DFT results

Formula & Case & Method & Remark & Y 3d5/2 core-level binding energy (CLBE, from the surface's pre-adsorption vacuum level, aligned to one measured peak) [eV] \\
\hline
fluorinated (111) surface of cubic bixbyite Y$_{2}$O$_{3}$ with 3.1 bridging F atoms per nm² & surface Y atom (bonded to 5 O, and to O of the adsorbate; 1.4 Å below the adsorbate-free surface's top heavy atom) beside reacted acetylacetone (enol) (split into C5H7O2 (on Y) and H (on O)), coverage 0.52 per nm² & PBEsol ΔSCF on r2SCAN+rVV10 geometries & its lab check passed, but had no case like this; its calibration, in a metal, may not carry over; other products may be lower; less sure for a transition metal in a compound & 161.26 \\